Computed values

[r²SCAN] hydrogen interstitial (H_i) in amorphous In-Mg oxide with In:Mg = 5:1, 145-atom supercell, sample 5, EF at the CBM, referenced to ½H₂ (remark: a learned potential made the glass; not checked against measurements; the trap may ionise in a larger cell): formation energy of the charge -1 defect at its most stable site as an OH group with two electrons trapped alongside = 0.90 eV
[HSE] H at an interstitial site in amorphous In-W-Zn oxide (In:W:Zn = 3:1:2 at. ratio), 155-atom supercell, sample 4, EF at the CBM, referenced to ½H₂ (remark: a learned potential made the glass; not checked against measurements; includes a lasting rearrangement of the glass): formation energy of the charge -1 defect at its most stable site as an OH group with two electrons trapped alongside = -0.50 eV
[HISS] hydrogen interstitial (H_i) in amorphous In-Zn oxide with In:Zn = 2:1, 168-atom supercell, sample 3, EF at the CBM, referenced to ½H₂ (remark: a learned potential made the glass; not checked against measurements): minimum formation energy across sites in the -1 charge state, excluding non-hydride configurations at -1 = 0.43 eV